compound, case, theory, remark, result
cleavage of adsorbed SiI₃ into adsorbed SiI₂ and one I adatom on the Si-terminated (021) face of TiSi₂ in the C49 structure (lattice constants ordered a < c < b), -, harmonic transition-state theory on optB88-vdW//rev-vdW-DF2, the same calculation in rev-vdW-DF2 missed its lab check on barriers; the surface itself rearranges; an adsorbate has partly split; DFT didn't follow the whole path; the saddle is mainly another motion than the bond's breaking, log10(kf/s⁻¹) at 200 °C 11.9; log10(kf/s⁻¹) at 300 °C 12.0; log10(kf/s⁻¹) at 400 °C 12.0
"hydroxylated monoclinic ZrO₂(-111), with 4.5 bridging OH per nm²", "etch step *Zr + *OH + HI(g) → *Zr-I + H2O(g) (HI turning OH into H2O), in-plane supercell area: 1.33 nm2", HSE06-D3(BJ)//r2SCAN+rVV10, not checked against measurements, "binding energy of the reactant on the surface before reaction (negative if bound) -0.61 eV; reaction energy ΔE = E(separated products) − E(separated reactants) -1.08 eV; energy of the adsorbed products relative to the separated reactants, before desorption -1.91 eV; product desorption energy 0.83 eV"